Computed values

When the etch step (*Si)2(*SiH)Si(CH3) + HF(g) → (*Si)2SiF(CH3) + *SiH2 (HF breaking the Si-Si dimer bond) on dimerized Si(100)-(2×1) with one terminal Si-H bond per dimer atom (simulation cell of 1.18 nm²) is calculated with transition-state theory on HSE06-D3(BJ)//r2SCAN+rVV10 (remark: r2SCAN+rVV10 missed its lab check on barriers), the decadic logarithm of the barrier-crossing frequency per vacant site in s⁻¹ from the gas at 1 Torr and 25 °C is -21.9, the decadic logarithm of the barrier-crossing frequency per vacant site in s⁻¹ from the gas at 1 Torr and 250 °C is -11.2, the decadic logarithm of the barrier-crossing frequency per vacant site in s⁻¹ from the gas at 1 Torr and 600 °C is -5.4 and the log base 10 of the per-second reaction rate constant of the adsorbed species at 25 °C is -15.2.
When the etch step (*Ge)(*Si)(*SiCl)GeCl + Cl2(g) → (*Si)(*SiCl)GeCl2 + *GeCl (Cl2 breaking the Ge-Ge back bond) on (2×1) Si0.5Ge0.5(100) with one chlorine atom chemisorbed on each atom of the surface dimers (at the Ge that starts bonded to Cl at 2.16, Si at 2.40, Si at 2.47 and Ge at 2.44 Å, whose 2.44 Å bond breaks, 1.22 nm² cell) is calculated with transition-state theory on HSE06-D3(BJ)//r2SCAN+rVV10 (remark: r2SCAN+rVV10 missed its lab check on barriers; a lower path may exist; one random arrangement of the alloy), the decadic logarithm of the barrier-crossing frequency per vacant site in s⁻¹ from the gas at 1 Torr and 25 °C is -22.5, the decadic logarithm of the barrier-crossing frequency per vacant site in s⁻¹ from the gas at 1 Torr and 250 °C is -12.0, the decadic logarithm of the barrier-crossing frequency per vacant site in s⁻¹ from the gas at 1 Torr and 600 °C is -6.3, the log base 10 of the per-second reaction rate constant of the adsorbed species at 25 °C is -15.9 and the log base 10 of the per-second reaction rate constant of the adsorbed species at 250 °C is -4.3.
When the etch step (*O)3Si(OH) + HF(g) → (*O)2SiF(OH) + *OH (HF breaking the Si-O back bond, with a neighbouring group of the surface as the proton's relay) on amorphous SiO2 terminated with free OH groups at 1.4 per nm² (at the Si atom initially coordinated to four O atoms at 1.62, 1.63, 1.65 and 1.66 Å, breaking the 1.63 Å bond, 1.45 nm² supercell) is calculated with transition-state theory on RPBE//r2SCAN+rVV10 (remark: r2SCAN+rVV10 missed its lab check on barriers; one patch of a glass that a learned potential made; one site of one small amorphous model; other bonds change too; the surface is metastable, as it has a lower form), the decadic logarithm of the barrier-crossing frequency per vacant site in s⁻¹ from the gas at 1 Torr and 25 °C is -24.5, the decadic logarithm of the barrier-crossing frequency per vacant site in s⁻¹ from the gas at 1 Torr and 250 °C is -13.0 and the decadic logarithm of the barrier-crossing frequency per vacant site in s⁻¹ from the gas at 1 Torr and 600 °C is -7.0.